Simulation summary

CsCl-type ruthenium monosilicide in #221, dilute-limit Ca incorporation / DFT (r2SCAN) (remark: it replaces Si; with a chemical potential of -1.3 eV for the replaced atom) / solution enthalpy referenced to the pure solute element -0.08 eV
MnCo2Ga8 in Cmmm, dilute In solute / DFT (r2SCAN) (remark: it replaces Ga; with a chemical potential of -0.08 eV for the replaced atom) / solution enthalpy referenced to the pure solute element 0.16 eV